First-principles data

| crystal | space group | system | theory | remark | result |
|---|---|---|---|---|---|
| InAs | F-43m | intrinsic stacking fault on (111), under 2% compressive biaxial strain in the plane, repeated every 50 Å | HSE06 on r2SCAN geometries | not checked against measurements; a shift away from the gap comes only from the repetition | calculated decrease in band gap -0.002 eV; ΔE_VBM (E_VBM minus that of the perfect crystal) 0.008 eV; conduction-band-edge shift with respect to the defect-free crystal, ΔE_CBM 0.010 eV |
| the Rh2Si-terminated MnP-type RhSi(101) / 7 atomic planes of N-terminated rock-salt TiN(111) / Rh2Si-terminated MnP-type RhSi(101) junction | - | listed from the bottom up, matched at 4:14:4 surface cells, strained by up to 3.8%, each crystal's close-packed rows turned from the last one's by 8° then 8°, the two leads aligned | PBEsol + Landauer transport | the same calculation in r2SCAN missed its lab check on sharp joins of pure metals; an idealized interface; may not be converged; a lower structure may exist | RA 9.73 fΩ m²; R̄ 67.3 %; area-normalized Landauer conductance 0.06917 ×10¹⁵ S/m² |
| the gas-phase ion-pair formation e⁻ + nBu → 1-C4H8⁺ + H⁻ + e⁻ | - | parent molecule: butyl radical | r2SCAN-D4//ωB97X-D3(BJ) | not checked against measurements | 0 K thermochemical limit for the reaction 10.05 eV |
| a-Ga₂O₃ | - | Ga atom (bonded to 4 O at 1.81 to 1.87 Å) (the higher in coupling of 2 such), defect-free, quenched sample 1 | HSE06 on r2SCAN geometries | such values missed their lab check; a learned potential made the glass | ⁷¹Ga C_Q 19.8 MHz |
| V_OH defect (one H inside an O vacancy) in a-In-Ga-Zn-O with In:Ga:Zn = 5:1:6 | - | mean over 7 sites with 2 In + 2 Zn around the site | HSE06 | a learned potential made the glass; not checked against measurements; in r2SCAN it would probably ionise first at some sites | lowest activation energy for one-step transfer of H from metal to oxygen forming OH, charge +1 0.92 eV |
| a-In-Ga-O (In:Ga = 2:1) containing an O_i defect | - | at a site where it rests at charge 0 as a peroxide ion, with O bonded to Ga at 1.96 Å, Ga at 2.23 Å, and O bonded to Ga at 1.96 Å, In at 2.28 Å | r2SCAN | a learned potential made the glass; not checked against measurements, and a related check on crystals missed; a single hole may be bound too weakly; one site in one model | effective Hubbard correlation energy U of the defect -0.24 eV |
| In3AlAs4 | P-43m | Si on As's site, an ordered alloy | HSE06 | not checked against measurements | max. stable charge state q 0.00 e; lowest stable defect charge state -1 e |
| Al₂O₃ on the cation-terminated (001) face of In₀.₅Ga₀.₅As | - | O atom (bonded to 4 Al at 1.80 to 2.08 Å; 4.2 Å from the defect's centre; 4.2 Å into the amorphous Al2O3 from the interface) at an O vacancy (charge +2; 3.3 Å into the amorphous Al2O3 from the interface) in a stack | HSE06 ΔSCF | atoms' shifts narrowly missed their lab check; one small model of the interface; the alloy is an ordered stand-in | O 1s binding energy shift relative to the average inside the defect-free amorphous Al₂O₃ 1.55 eV |
| hydroxylated alpha-Al₂O₃ (0001) carrying 15.3 × 10¹⁴ bridging OH/cm² | - | band of the O-H stretch of hydrogen-bonded OH bonded to two Al (the higher in wavenumber of 2 such; one mode per cell) at the reacting site after the step O-H* + Hf(MeCp)2Me(OMe) → O-Hf(MeCp)2(OMe)* + CH4, 1.4 nm² cell | rev-vdW-DF2 | not checked against measurements; the product may have lower forms | IR intensity per cell with the field normal to the surface 150 km/mol |
| amorphous In-Zn oxide (In:Zn = 5:1) | - | H atom (neighbours Zn at 1.82 Å (which has 4 O), In at 2.11 Å (5 O), In at 2.16 Å (5 O), In at 2.38 Å (4 O); nearest O at 2.50 and 2.54 Å) at an O vacancy holding one H (charge 0; as H on metal; the missing O was bonded to 3 In and 1 Zn; nearest metals Zn at 2.1 Å, In at 2.1 Å, In at 2.2 Å, In at 2.4 Å and In at 3.4 Å) | LAK on r2SCAN geometries | a learned potential made the glass; it may ionize in a larger cell; this form is never the stable one in HSE06 | s-projected atomic spin population (PAW sphere) 0.006 electrons |
| wurtzite AlN | - | Ni_Al, net spin 2 μB at charge -1 and 1 μB at charge -2 | HSE06 | such values missed their lab check | Franck–Condon relaxation energy in charge state -1 after a vertical transition from charge state -2 0.71 eV; mean number of phonons emitted (Huang–Rhys factor) on relaxing in charge state -1 from the charge -2 geometry 12; energy of the effective phonon mode at charge -1, 1D configuration coordinate for the -1/-2 transition 49 meV; Franck–Condon relaxation energy in charge state -2 after a vertical transition from charge state -1 0.62 eV; mean number of phonons emitted (Huang–Rhys factor) on relaxing in charge state -2 from the charge -1 geometry 12; energy of the effective phonon mode at charge -2, 1D configuration coordinate for the -1/-2 transition 43 meV |
| gas-phase conversion of SiH₃N(CH₃)₂ to CH₃N(CH₃)SiH₂SiCl₃ via silylation by SiHCl₃ with release of H₂ | - | - | r2SCAN-D4//ωB97X-D3(BJ) | not checked against measurements | ΔH_r(T = 298 K) -3.5 kJ mol⁻¹ |